{"formula": "AlN", "case": "C_N-C_N complex, charge +1, spin 1/2, about Cs symmetry, nucleus: Al with 2 N at 1.82 Å and 2 C at 1.87 to 1.97 Å, 1.87 Å from the atom with the most spin", "xc": "PBEsol on HSE06 geometries", "remark": "this charge is never the stable one", "quadrupole coupling constant C_Q(²⁷Al) [MHz]": 15.5, "spin-up minus spin-down electron count in the atom's Voronoi cell [electrons]": 0.001}